DFT results

Task: estimate the r2SCAN+rVV10 result for the reaction Si-H + CH3OH → Si-OCH3 + H2 of one molecule with one Si-H bond in a-Si:H with C_H = 10 at.% (simulation cell: H12Si108) (reacting bond 1.5 Å long, chosen for a low transition-state energy, attacked atom Si bonded to H (1.50 Å) and three Si (2.35, 2.45, 2.49 Å), leaving atom H bonded to 1 Si) (remark: this method missed its lab check on reaction energies; a learned potential made the glass; some cells of the glass have a lower form; counted from a lower form of the glass).
Answer: G(products) − G(reactants) at 25 °C with the by-product in the gas phase and each gas at 1 bar -0.72 eV, G(products) − G(reactants) at 400 °C with the by-product in the gas phase and each gas at 1 bar -0.51 eV and G(products) − G(reactants) at 900 °C with the by-product in the gas phase and each gas at 1 bar -0.29 eV

Q: What does r2SCAN+rVV10 give for the reaction P=O + H2 → P(H)-OH of one molecule with one P=O bond in phosphosilicate glass with one P to eight Si (modelled as Si32P4O74) (at one 1.45 Å bond picked for a low transition state, with the attacked P bonded to 4 O, and the double bond's O to 1 P) (remark: this method missed its lab check on reaction energies; the glass is a bond-switching model)?
A: The ΔGr (T = 25 °C, pi = 1 bar for every gas) is 1.15 eV, the ΔGr (T = 400 °C, pi = 1 bar for every gas) is 1.66 eV and the ΔGr (T = 900 °C, pi = 1 bar for every gas) is 2.35 eV.

Task: estimate the r2SCAN+rVV10 result for the reaction Al-O + H2 → Al-H + H-O of one molecule with one Al-O bond in amorphous Zr2Al2O7 (at one 1.83 Å bond picked as typical, with the attacked Al bonded to 5 O, and the leaving O to 2 Al and 1 Zr at angles of 105° and 152° to the bond) (remark: this method missed its lab check on reaction energies; a learned potential made the glass; other bonds change too; the search is unsure in glasses with a metal).
Answer: ΔGr (T = 25 °C, pi = 1 bar for every gas) 2.07 eV, ΔGr (T = 400 °C, pi = 1 bar for every gas) 2.59 eV and ΔGr (T = 900 °C, pi = 1 bar for every gas) 3.28 eV

Q: What does r2SCAN+rVV10 give for the reaction Si-CH3 + CH3OH → Si-OCH3 + CH4 of one molecule with one Si-CH3 bond in amorphous porous organosilicate (SiCOH) with a 2:3 molar ratio of methyl groups to silicon (Si27C18O45H54 structural model) (attack at the Si of one SiO3C1 unit, 1.85 Å bond picked for low final-state energy, leaving C attached to 3 H and 1 Si at 111°, 111° and 112° to this bond) (remark: this method missed its lab check on reaction energies; the glass is a bond-switching model)?
A: The G(products) − G(reactants) at 25 °C with the by-product in the gas phase and each gas at 1 bar is -1.23 eV, the G(products) − G(reactants) at 400 °C with the by-product in the gas phase and each gas at 1 bar is -1.14 eV and the G(products) − G(reactants) at 900 °C with the by-product in the gas phase and each gas at 1 bar is -1.01 eV.

Q: What does r2SCAN+rVV10 give for the reaction Si-O + H2S → Si-SH + H-O of one molecule with one Si-O bond in a-SiOCN (11 at.% H, Si40O40N18C10H14 supercell) (for one 1.63 Å Si–O bond chosen for its low-energy transition state, attacked Si coordinated by 4 O, leaving O by 2 Si, Si–O–Si angle 156°) (remark: this method missed its lab check on reaction energies; the glass is a bond-switching model)?
A: The ΔGr (T = 25 °C, pi = 1 bar for every gas) is 0.83 eV, the ΔGr (T = 400 °C, pi = 1 bar for every gas) is 1.46 eV and the ΔGr (T = 900 °C, pi = 1 bar for every gas) is 2.25 eV.

Q: What does r2SCAN+rVV10 give for the reaction Sn-O + NH3 → Sn-NH2 + H-O of one molecule with one Sn-O bond in SnO2 in non-crystalline form (one scissile bond of 2.05 Å selected for a low-lying transition state, with 5 O around the target Sn and 3 Sn around the leaving O, whose other bonds are at 106° and 126° to it) (remark: this method missed its lab check on reaction energies; a learned potential made the glass; other bonds change too; the search is unsure in glasses with a metal; the attacked bond doesn't fully break)?
A: The ΔGr (T = 25 °C, pi = 1 bar for every gas) is 0.42 eV, the ΔGr (T = 400 °C, pi = 1 bar for every gas) is 1.08 eV and the ΔGr (T = 900 °C, pi = 1 bar for every gas) is 1.92 eV.

Q: What does r2SCAN+rVV10 give for the reaction Y-O + H2 → Y-H + H-O of one molecule with one Y-O bond in Y2O3 in non-crystalline form (at one representative 2.29 Å Y–O bond, attacked Y coordinated by 6 O, leaving O by 4 Y at 99°, 114° and 120° to that bond) (remark: this method missed its lab check on reaction energies; a learned potential made the glass; other bonds change too; the search is unsure in glasses with a metal; the molecule splits at another bond first; the attacked bond doesn't fully break)?
A: The ΔGr (T = 25 °C, pi = 1 bar for every gas) is 1.54 eV, the ΔGr (T = 400 °C, pi = 1 bar for every gas) is 2.04 eV and the ΔGr (T = 900 °C, pi = 1 bar for every gas) is 2.72 eV.

Q: What does r2SCAN+rVV10 give for the reaction B-C + HBr → B-Br + H-C of one molecule with one B-C bond in a-SiBCN (8 at.% H, Si28B24N54C8H10 supercell) (attack on B (linked to 2 N, 1 C) with C leaving (linked to 3 B, 1 Si, at 103°/113°/117° to the breaking bond), for one representative linkage of 1.65 Å) (remark: this method missed its lab check on reaction energies; the glass is a bond-switching model; this glass's gap and easiest reactions may be those of defects; the molecule splits at another bond first)?
A: The ΔGr (T = 25 °C, pi = 1 bar for every gas) is -0.26 eV, the ΔGr (T = 400 °C, pi = 1 bar for every gas) is 0.33 eV and the ΔGr (T = 900 °C, pi = 1 bar for every gas) is 1.10 eV.

Q: What does r2SCAN+rVV10 give for the reaction B-O + CH3OH → B-OCH3 + H-O of one molecule with one B-O bond in BPSG with an atomic ratio B:P:Si = 3:2:14 (modeled as Si28B6P4O75) (at a representative 1.35 Å B–O bond, attacked B coordinated by 3 O, leaving O by 1 B and 1 Si, B–O–Si angle 149°) (remark: this method missed its lab check on reaction energies; the glass is a bond-switching model; the attacked bond doesn't fully break; the energy may include a settling of the glass)?
A: The ΔGr (T = 25 °C, pi = 1 bar for every gas) is 0.61 eV, the ΔGr (T = 400 °C, pi = 1 bar for every gas) is 1.36 eV and the ΔGr (T = 900 °C, pi = 1 bar for every gas) is 2.32 eV.

Q: What does r2SCAN+rVV10 give for the reaction La-O + H2 → La-H + H-O of one molecule with one La-O bond in LaAlO3 in non-crystalline form (single typical site, bond length 2.5 Å, first shell of target La: 8 O, of leaving O: 1 Al and 3 La, angles to the bond at O: 92°, 98°, 104°) (remark: this method missed its lab check on reaction energies; a learned potential made the glass; other bonds change too; the search is unsure in glasses with a metal; includes a lasting rearrangement of the glass)?
A: The ΔGr (T = 25 °C, pi = 1 bar for every gas) is 2.10 eV, the ΔGr (T = 400 °C, pi = 1 bar for every gas) is 2.60 eV and the ΔGr (T = 900 °C, pi = 1 bar for every gas) is 3.26 eV.

Task: estimate the r2SCAN+rVV10 result for the reaction Ti-O + HF → Ti-F + H-O of one molecule with one Ti-O bond in SrTiO3 in non-crystalline form (at one 1.79 Å bond between the attacked Ti (bonded to 5 O) and the leaving O (bonded to 2 Ti and 1 Sr, at 106° and 157° to the bond), selected for its low transition state) (remark: this method missed its lab check on reaction energies; a learned potential made the glass; other bonds change too; the search is unsure in glasses with a metal; the molecule falls apart with no barrier; the attacked bond doesn't fully break).
Answer: ΔGr (T = 25 °C, pi = 1 bar for every gas) -1.14 eV, ΔGr (T = 400 °C, pi = 1 bar for every gas) -0.56 eV and ΔGr (T = 900 °C, pi = 1 bar for every gas) 0.18 eV

Q: What does r2SCAN+rVV10 give for the reaction La-O + H2 → La-H + H-O of one molecule with one La-O bond in amorphous La2O3 (at one 2.39 Å bond picked for a low transition state and for a low product, with the attacked La bonded to 6 O, and the leaving O to 3 La at angles of 105° and 106° to the bond) (remark: this method missed its lab check on reaction energies; a learned potential made the glass; other bonds change too; the search is unsure in glasses with a metal; the attacked bond doesn't fully break)?
A: The ΔGr (T = 25 °C, pi = 1 bar for every gas) is -0.33 eV, the ΔGr (T = 400 °C, pi = 1 bar for every gas) is 0.16 eV and the ΔGr (T = 900 °C, pi = 1 bar for every gas) is 0.81 eV.